Calculated properties

- Sc4CNSe2 [P2/m, monoclinic]: HISS near-Fermi-level density of states (DOS, window half-width ≈ 0.4 eV) 0.233 states/eV per atom
- VPt3Se5Te3 [P3m1, trigonal], antimony substitutional on tellurium (Sb_Te) (site 2 of 3), site fraction 1/9: r²SCAN+D3(BJ) lattice parameter a 3.817 Å, cell length c 21.07 Å, average bond length at the dopant site (3 nearest neighbors) 2.630 Å, relative change in volume per atom -0.496 %
- GeSb2Se4 [R3m], sheet, 1 layer: rev-vdW-DF2 ΔH_f -0.20 eV atom⁻¹
- ordered ScHf0.75Zr0.25N2 [R-3m, rhombohedral]: r²SCAN lattice parameter a 6.386 Å, cell length c 15.66 Å
- Cd3STe2 [P3m1, trigonal], neutral cadmium-site vacancy (V_Cd) (site 6 of 6), 48 atoms per supercell, pure elements as reference: PBEsol ΔE_f 2.60 eV
- Au-Ag-In compound Au15AgIn4 [P4/mmm, tetragonal]: r²SCAN near-Fermi-level density of states (DOS, window half-width ≈ 0.4 eV) 0.312 states/eV per atom
- Ti2TaAl9 [Fmmm]: OFR2 near-Fermi-level density of states (DOS, window half-width ≈ 0.4 eV) 0.350 states/eV per atom
- V-Pt-Pd compound VPt2Pd6 [Fmmm, orthorhombic], copper substitutional on platinum (Cu_Pt), site fraction 1/6: WC near-Fermi-level density of states (DOS, window half-width ≈ 0.4 eV) 0.973 states/eV per atom
- InMoO4F [C2/m, monoclinic], arsenic substitutional on oxygen (As_O) (site 3 of 3), site fraction 1/16: r²SCAN+rVV10 total magnetic moment per cell 1 Bohr magnetons, largest local magnetic moment (spin contribution) 0.409 Bohr magnetons
- ordered Sn0.5Ge0.5Se0.125Te0.875 [P1, triclinic], neutral selenium-on-germanium antisite (Se_Ge) (site 1 of 4), 32 atoms per supercell: r²SCAN mean outward relaxation of the nearest neighbours around the defect 0.151 Å, maximum change in position of a host atom 0.429 Å
- Y3Ru4Sb (yttrium ruthenium antimonide) [C2/m, monoclinic]: MS-B86bl mean atomic volume 18.6 A^3/atom
- Pb2HgO2Cl2 (110) [C2/m, monoclinic], 3.7 Å slab: LDA EA 2.69 eV